Simulation summary

* PtZrGe (No. 62): DFT (PBEsol) bulk modulus B 187 GPa